DFT results

## TiCs$_{2}$I$_{4}$F$_{2}$ (C2/m)
r2SCAN+rVV10 results
formation energy: -2.0 eV/atom

## monoclinic Bi$_{2}$Pd(SeO$_{3}$)$_{4}$ (P2$_{1}$/c, No. 14)
r²SCAN results
formation energy: -1.0 eV/atom

## monoclinic Rb$_{3}$ZrSb$_{2}$Te$_{6}$ (C2/m, No. 12)
r2SCAN+rVV10 results
formation energy: -0.8 eV/atom

## LaPtGa2Si (I4mm)
r²SCAN results
formation energy: -0.9 eV/atom

## Sr2Ir3Zn9 (C2/c)
r²SCAN results
formation energy: -0.3 eV/atom

## Al3S3I (Pnma)
r2SCAN+rVV10 results
formation energy: -1.0 eV/atom

## rhombohedral Na$_{4}$Sc$_{3}$RuO$_{8}$ (R$\bar{3}$m, No. 166)
r²SCAN results
formation energy: -2.7 eV/atom

## hexagonal potassium hexafluorochromate(IV)
r2SCAN+U results
formation energy: -3.0 eV/atom

## rhombohedral YBiTe$_{3}$ (R3m, No. 160)
r2SCAN+rVV10 results
formation energy: -1.0 eV/atom

## HeSiO2 (R-3c)
r²SCAN results
formation energy: -2.2 eV/atom

## tetragonal La$_{2}$Rh$_{4}$ZnAs$_{3}$ (P$\bar{4}$m2, No. 115)
r²SCAN results
formation energy: -1.0 eV/atom

## Sc2Ti2CBi2 (I4/mmm)
r²SCAN results
formation energy: -0.7 eV/atom

## orthorhombic Ca$_{2}$Pd (Pnma, No. 62)
r²SCAN results
formation energy: -0.5 eV/atom

## monoclinic CuScSnSe$_{3}$ (P2$_{1}$/m, No. 11)
r²SCAN results
formation energy: -1.0 eV/atom

## tetragonal ordered Ta$_{2}$W$_{0.5}$Mo$_{2.5}$ (P4/mmm, No. 123)
r²SCAN results
formation energy: -0.2 eV/atom

## NaCo2Mo2O10H3 (C2/m)
r2SCAN+U results
formation energy: -1.7 eV/atom